## Hf2S (P63/mmc), (11-20) surface, 8.4 Å film
r2SCAN results
work function: 3.41 eV

## Ag5Cu4(101) surface (I4/mmm), 11.3 Å film
r²SCAN+SOC results
work function: 4.22 eV

## TaRhP (Pnma), (001) surface, 7.1 Å film
r2SCAN results
work function: 4.23 eV

## Hf5CN4(110) surface (C2/m), 6.0 Å film
PBEsol results
work function: 3.56 eV

## Au4ZnGe(100) surface (Fddd), 9.4 Å film
HSE06 results
work function: 4.56 eV

## LaIrAl2 (Cmcm), (001) surface, 11.0 Å film
OFR2 results
work function: 3.78 eV

## ordered PdIn0.5Al0.5, (110) surface slab, about 9 Å thick, with Ga for the outermost Al
r2SCAN results
work function: 4.60 eV

## Fe2CoNi3(10-10) surface (P-3m1), 4.3 Å film
HSE06 results
remark: doubtful: the cells may be in different spin or electronic states, so their differences needn't come from the stated change
work function: 4.25 eV

## AgAl8(110) surface (I4/mmm), 12.1 Å film
PBEsol results
work function: 4.44 eV

## CoPdSn2(10-10) surface (P-3m1), 6.8 Å film
BLYP results
work function: 3.83 eV

## Nb3MoRu2, (010) surface slab, about 13 Å thick ({110} on the underlying cubic axes), with Ni for the outermost Ru
r2SCAN results
work function: 4.00 eV

## Sc2NiCu6(001) surface (C2/m), 11.2 Å film
HSE06 results
work function: 3.41 eV

## Mg4IrRhGe2(11-20) surface (P-6m2), 10.7 Å film
r2SCAN results
work function: 4.26 eV

## RbUAuSe3(110) surface (Cmcm), 11.9 Å film
LDA results
work function: 4.17 eV

## YSc4Ir5(101) surface (P4/mmm), 9.5 Å film
r2SCAN results
remark: doubtful
work function: 3.39 eV

## Pt4Pd3(100) surface (Immm), 6.9 Å film
r2SCAN results
work function: 4.84 eV

## LaRhSi2(001) surface (Cmcm), 8.4 Å film
PBEsol results
work function: 3.88 eV

## WCr2(001) surface (I4/mmm), 4.4 Å film
SCAN+rVV10 results
work function: 3.92 eV

## ScPdIn2(110) surface (C2/m), 6.7 Å film
PBEsol results
work function: 4.06 eV

## YPt2Cu(100) surface (I4/mmm), 10.2 Å film
r²SCAN+SOC results
work function: 3.69 eV

## Sc2SbSe(11-20) surface (P-6m2), 5.9 Å film
LDA results
work function: 4.17 eV

## Nb2CSe2, nitrogen-for-carbon substitution in a sheet, 1 in 9
SG4 results
work function: 4.89 eV

## Sc4FeGa(001) surface (C2/c), 10.6 Å film
PBEsol results
work function: 3.29 eV

## ScGeTe(100) surface (P4/nmm), 5.7 Å film
PBEsol results
work function: 4.21 eV

## ScMnSi(100) surface (P4/nmm), 3.7 Å film
r2SCAN results
remark: doubtful
work function: 3.36 eV

## BaPt2InSn(010) surface (P21/m), 9.3 Å film
r²SCAN+SOC results
work function: 3.59 eV

## Hf2ZrNi(110) surface (P4/mmm), 6.7 Å film
PBEsol results
work function: 3.91 eV

## LaScAl2(110) surface (P4/mmm), 10.0 Å film
r²SCAN+SOC results
work function: 2.92 eV

## Nb8V2Mo, (100) film, about 8 Å thick (on the ordered crystal's own axes), with W for the outermost V
optB88-vdW results
work function: 4.41 eV

## BaIr2Sn2(101) surface (I4/mmm), 12.5 Å film
PBEsol results
work function: 3.81 eV

## Y4SiGeS2 (I-4m2), (100) surface, 11.3 Å film
r²SCAN+SOC results
work function: 3.72 eV

## Nb2CuSi2(100) surface (Immm), 5.5 Å film
PBEsol results
work function: 4.45 eV